Calculated properties

[DFT (r2SCAN)] Si segregated at the Σ9 (221)[1-10] symmetric tilt grain boundary in bcc Mo, best interstitial site found, one segregated atom per 0.89 nm² of boundary plane (remark: this method missed its lab check): ΔE_seg (bulk Mo substitutional reference, negative = exothermic segregation) = -1.22 eV